Q: What does r2SCAN give for L12 AlZr3?
A: The shear modulus G is 59 GPa and the elastic modulus (E) is 149 GPa.
Measurements on AlZr3 (Pm-3m) find a Young's modulus of 135 GPa (L1_2).

Q: What does r2SCAN give for manganese(IV) oxide (Pbcn, #60)?
A: The VB-edge O(p) orbital fraction is 72 %.

Task: estimate the r2SCAN result for LiPd2Cd (Fm-3m).
Answer: net magnetic moment μ 0.0 μ_B/atom

Q: What does PBE give for Cr3P3N8 (R-3m, #166)?
A: The net magnetic moment μ is 0.0 μ_B/atom.

Task: estimate the r2SCAN result for Pr2Mn2O3Se2 (I4/mmm).
Answer: heat of formation -2.4 eV per atom

Task: estimate the r2SCAN result for Sn3Zn3La2K (P-6m2, #187).
Answer: heat of formation -0.6 eV per atom

Task: estimate the r2SCAN result for TaTi2C2 (Fddd, #70).
Answer: cell volume per atom 12 Å³/atom

Task: estimate the r2SCAN result for MnNb2O7 (C2/c).
Answer: ρ 5.32 g/cc, ΔE vs. competing phases 50 meV per atom and cohesive energy Ec 6.17 eV per atom

Q: What does r²SCAN+rVV10 give for SiC2F5 (P-1, #2)?
A: The ρ is 2.24 g/cc, the ΔE vs. competing phases is 58 meV per atom and the cohesive energy Ec is 5.47 eV per atom.

Q: What does r2SCAN give for Ru8WMg (Amm2, #38)?
A: The cell volume per atom is 14 Å³/atom.

Q: What does r²SCAN+rVV10 give for PtPdSe2 (Pmna, #53)?
A: The shear modulus G is 18 GPa and the elastic modulus (E) is 51 GPa.

Task: estimate the HSE06 result for PdNiO3 (R-3, #148).
Answer: theoretical band-gap energy 2.6 eV

Q: What does HSE06 give for scheelite-type CrLuO4?
A: The theoretical smallest valence-to-conduction band separation at the same k-point is 2.64 eV.

Task: estimate the r2SCAN result for LiBiCr2O6 (Imm2).
Answer: heat of formation -1.9 eV per atom

Task: estimate the HSE06 result for BaMg(SO4)2 (P-3m1).
Answer: theoretical smallest valence-to-conduction band separation at the same k-point 7.63 eV

Q: What does PBE give for ScTaC2 (I41/amd)?
A: The heat of formation is -0.7 eV per atom.

Q: What does PBE give for rhodochrosite (MnCO3) (R-3c)?
A: The heat of formation is -1.4 eV per atom.
Experiment gives it a formation enthalpy of -894.1 kJ/mol (298 K).

Task: estimate the r2SCAN result for MgNiB (P6222).
Answer: ρ 4.66 g/cc, ΔE vs. competing phases 131 meV per atom, cohesive energy Ec 4.35 eV per atom and density of states at the Fermi level 0.40 per eV per atom

Task: estimate the PBE result for V3ReB4 (Cm).
Answer: net magnetic moment μ 0.0 μ_B/atom

Q: What does HSE06 give for NaMnO2 (I41/amd)?
A: The theoretical smallest valence-to-conduction band separation at the same k-point is 3.56 eV and the ρ is 4.30 g/cc.
When NaMnO2 (β, Pmmn) is measured, the density is 4.2 g/cm³.

Q: What does PBE give for BOI (Pmn2_1, #31)?
A: The cell volume per atom is 34 Å³/atom.

Q: What does DD-r²SCANH give for LiN3 (R-3m)?
A: The excess of the smallest direct bandgap over the fundamental bandgap at the DD-r2SCANH level is 0.62 eV.

Q: What does r2SCAN give for NbMnO4 (I4_1md, #109)?
A: The heat of formation is -2.5 eV per atom.

Q: What does r2SCAN give for SnRhHf (F-43m, #216)?
A: The ρ is 10.62 g/cc, the ΔE vs. competing phases is 24 meV per atom, the cohesive energy Ec is 5.77 eV per atom and the density of states at the Fermi level is 1.19 per eV per atom.

Task: estimate the PBE result for NbBaKSe4 (P2_1/m, #11) (nonmagnetic calculation).
Answer: heat of formation -1.3 eV per atom

Task: estimate the r²SCAN+U+rVV10 result for NaNiPO4·H2O (Pmn2_1, #31).
Answer: cell volume per atom 10 Å³/atom

Task: estimate the PBE result for 413 MAX phase Ti4AlN3.
Answer: heat of formation -1.5 eV per atom

Q: What does r2SCAN give for Cs2TlSrBr5 (Cmc21)?
A: The cell volume per atom is 42 Å³/atom.

Task: estimate the r²SCAN+rVV10 result for Al3NdC3 (R3m, #160) (remark: 4f moments left out).
Answer: net magnetic moment μ 0.0 μ_B/atom

Task: estimate the r2SCAN result for Cu2SiTe3 (C2, #5).
Answer: net magnetic moment μ 0.0 μ_B/atom

Q: What does r2SCAN give for CaNiO3 (R-3c)?
A: The heat of formation is -1.8 eV per atom.

Task: estimate the r2SCAN result for Cu6YO8Cl (Fm-3m, #225).
Answer: theoretical band-gap energy 0.0 eV